Simulation summary

Compound; Space group; Case; Theory; Result; expt.
ZnBeO2; Pna2_1; -; r²SCAN; "density 4.91 g/cc; formation energy with respect to competing phases 27 meV atom⁻¹; cohesive energy (E_coh) 5.02 eV atom⁻¹"; -
Pd3InSn; Cmcm; -; r²SCAN; "density 10.70 g/cc; formation energy with respect to competing phases 62 meV atom⁻¹; cohesive energy (E_coh) 4.08 eV atom⁻¹; density of states at the Fermi level 0.36 per eV per atom"; -
Al2AsP; P-4m2; -; r²SCAN+rVV10; "density 3.08 g/cc; formation energy with respect to competing phases 6 meV atom⁻¹; cohesive energy (E_coh) 4.19 eV atom⁻¹"; -
ScGa2; Imma; -; r²SCAN; "density 5.77 g/cc; formation energy with respect to competing phases -17 meV atom⁻¹; cohesive energy (E_coh) 3.86 eV atom⁻¹; density of states at the Fermi level 0.51 per eV per atom"; -
TlDy3Te2; C2/m; -; r²SCAN; "density 8.87 g/cc; formation energy with respect to competing phases 11 meV atom⁻¹; density of states at the Fermi level 0.23 per eV per atom"; -
In8Te; I4/mmm; -; r²SCAN; "density 7.02 g/cc; cohesive energy (E_coh) 2.39 eV atom⁻¹; density of states at the Fermi level 0.46 per eV per atom"; -
Hf2Al4C5; R-3m; -; r²SCAN; "density 6.73 g/cc; formation energy with respect to competing phases 19 meV atom⁻¹; cohesive energy (E_coh) 6.47 eV atom⁻¹; density of states at the Fermi level 0.16 per eV per atom"; -
Y6VO12; R-3; -; r²SCAN; "density 5.17 g/cc; formation energy with respect to competing phases 99 meV atom⁻¹; cohesive energy (E_coh) 6.83 eV atom⁻¹; density of states at the Fermi level 0.45 per eV per atom"; -
murdochite-type Ni6MnO8; -; -; r²SCAN; "density 6.24 g/cc; formation energy with respect to competing phases 7 meV atom⁻¹; cohesive energy (E_coh) 4.94 eV atom⁻¹"; -
Cs2LiNbTe4; Fddd; -; r²SCAN+rVV10; "density 4.47 g/cc; formation energy with respect to competing phases 5 meV atom⁻¹; cohesive energy (E_coh) 3.49 eV atom⁻¹"; -
lithium zirconium oxide (Li2ZrO3); C2/m; -; r²SCAN; "density 4.12 g/cc; formation energy with respect to competing phases 34 meV atom⁻¹; cohesive energy (E_coh) 5.82 eV atom⁻¹"; Li2ZrO3 (C2/c): density = 4.15 g/cm³
GeSiTe3; P-31m; -; r²SCAN; "density 5.31 g/cc; formation energy with respect to competing phases 29 meV atom⁻¹; cohesive energy (E_coh) 3.14 eV atom⁻¹; density of states at the Fermi level 0.48 per eV per atom"; -
SbTe2; P-3m1; -; vdW-DF3-opt2; "density 6.58 g/cc; formation energy with respect to competing phases 58 meV atom⁻¹; density of states at the Fermi level 0.66 per eV per atom"; -
TaRhGa; P6_3/mmc; -; r²SCAN+rVV10; "density 13.12 g/cc; formation energy with respect to competing phases 42 meV atom⁻¹; cohesive energy (E_coh) 6.30 eV atom⁻¹; density of states at the Fermi level 0.54 per eV per atom"; -
LaZn3As3; Pnma; -; r²SCAN; "density 6.23 g/cc; formation energy with respect to competing phases -38 meV atom⁻¹; cohesive energy (E_coh) 3.13 eV atom⁻¹"; -
Pt3Ag2; R-3m; -; r²SCAN+rVV10; "density 17.00 g/cc; formation energy with respect to competing phases 22 meV atom⁻¹; cohesive energy (E_coh) 4.98 eV atom⁻¹; density of states at the Fermi level 0.75 per eV per atom"; -
wolframite-type gallium orthotantalate; -; -; r²SCAN+U; "density 8.22 g/cc; formation energy with respect to competing phases -15 meV atom⁻¹"; -
Sc2GaP; Cmcm; -; r²SCAN; "density 4.07 g/cc; formation energy with respect to competing phases 8 meV atom⁻¹; cohesive energy (E_coh) 4.75 eV atom⁻¹; density of states at the Fermi level 0.47 per eV per atom"; -
arsenopyrite-type FeAsTe; -; -; r²SCAN; "density 7.98 g/cc; formation energy with respect to competing phases -4 meV atom⁻¹; cohesive energy (E_coh) 3.38 eV atom⁻¹"; density = 7.98 g/cm³ (arsenopyrite type, 298 K, X-ray density)
MgIn2H2F6; C2/m; no spin; r²SCAN+rVV10; "density 4.60 g/cc; cohesive energy (E_coh) 3.88 eV atom⁻¹"; -
Sm3MnAlS7; P63; -; r²SCAN; "density 4.86 g/cc; formation energy with respect to competing phases -4 meV atom⁻¹"; -
V2SiC; P6_3/mmc; -; r²SCAN; "density 5.27 g/cc; formation energy with respect to competing phases 41 meV atom⁻¹; cohesive energy (E_coh) 5.98 eV atom⁻¹; density of states at the Fermi level 0.47 per eV per atom"; -
DyNi2Ga; Pmma; -; r²SCAN; "density 9.15 g/cc; formation energy with respect to competing phases 4 meV atom⁻¹; density of states at the Fermi level 0.46 per eV per atom"; -
dilithium cyanamide (Li2CN2); I4/mmm; -; r²SCAN; "density 1.54 g/cc; formation energy with respect to competing phases -366 meV atom⁻¹; cohesive energy (E_coh) 4.83 eV atom⁻¹"; density = 1.51 g/cm³ (tetragonal)